Calculated properties

| compound | symmetry | method | remark | energy of formation [eV per atom] | experiment |
|---|---|---|---|---|---|
| ZnCN2 | R-3m | r²SCAN+rVV10 | - | -0.15 | - |
| ordered In0.75Ga0.25Se0.25S0.75 | Pm, monoclinic | DFT-r2SCAN | - | -0.68 | - |
| ordered Ge0.1Si0.9 | R3m, rhombohedral | PET-MAD-S 1.6 (machine-learned potential) | - | 0.00 | - |
| ordered K0.5Na0.5GaSi | P4mm, tetragonal | DFT (LDA) | - | -0.06 | - |
| Ni2ZrTiO6 | R3 | DFT-r2SCAN | - | -2.53 | - |
| CoSn | P63/mmc, hexagonal | rVV10 | - | 0.02 | CoSn (P6/mmm): formation enthalpy -7 kcal/mol, or -0.152 eV/atom (298 K) |
| ordered Cd0.25Zn0.5Hg0.25Se0.75Te0.25 | Cm, monoclinic | DFT (LDA) | doubtful: it includes the strain energy of another functional's geometry | -0.42 | - |
| TiBiS2 | P-6m2, hexagonal | DFT-r2SCAN | - | -1.09 | - |
| HfZrSnTe6 | P3m1, trigonal | DFT-HSE06 | doubtful: it includes the strain energy of another functional's geometry | -0.72 | - |
| InTa3B8 | P6/mmm | BLYP | - | -0.31 | - |
| TiNb2Si2 | P4/mbm, tetragonal | SOGGA11 | - | -0.69 | - |
| Mo3S3SeTe2 | Cm, monoclinic | rVV10 | - | -0.62 | - |
| Cu2ZnGeTe3S | Cm, monoclinic | DFT-r2SCAN | - | -0.29 | - |
| AlTaO4 | I41/a, tetragonal | DFT-r2SCAN | - | -3.15 | - |
| SrMgAl4 | P6/mmm, hexagonal | mBEEF | - | -0.18 | - |
| VTa3CN3 | P3m1, trigonal | SevenNet-l3i5 (machine-learned potential) | - | -0.87 | - |
| BN | P-6m2, hexagonal | DFT (LDA) | - | -1.51 | BN (phase not stated): formation enthalpy -254.4 kJ/mol (298 K) |
| Ni6Ga4AlTl | I4/mmm, tetragonal | DFT-PBEsol | - | -0.31 | - |
| TiTaRu2 | Cmcm | OFR2 | doubtful: it includes the strain energy of another functional's geometry | -0.54 | - |
| HgSnAs2 | I-42d, tetragonal | DFT-HSE06 | - | -0.08 | - |
| TiPtCu2 | Cmcm | SOGGA11 | - | -0.43 | - |
| HfNb2Ni6Ga3 | Immm, orthorhombic | DFT-PBEsol | - | -0.45 | - |
| Ca2LaSe3 | Immm, orthorhombic | MS-PBEl | - | -2.00 | - |
| TiRhCu | C2/c, monoclinic | BLYP | - | -0.52 | - |
| FeGeN2 | P63/mmc, hexagonal | DFT-r2SCAN | - | 0.30 | - |
| CaPdP2O6 | R3, rhombohedral | DFT (LDA) | doubtful: it includes the strain energy of another functional's geometry | -2.13 | - |
| Cs2PbBrI3 | Immm, orthorhombic | DFT (LDA) | doubtful: it includes the strain energy of another functional's geometry | -1.48 | - |
| LaInOSe2 | Aem2, orthorhombic | TM | - | -1.90 | - |
| Ga3Al4Sb7 | R3m, rhombohedral | DFT-PBEsol | - | -0.12 | - |
| SrAlGaGe2 | I-4m2, tetragonal | DFT-r2SCAN | doubtful: it relaxed to a cell whose proportions differ from the given one's by over 8% | -0.35 | - |
| TiRuPtAl | P4mm, tetragonal | DFT (LDA) | - | -0.89 | - |
| V4MoAl | P4/mmm, tetragonal | DFT (LDA) | - | -0.12 | - |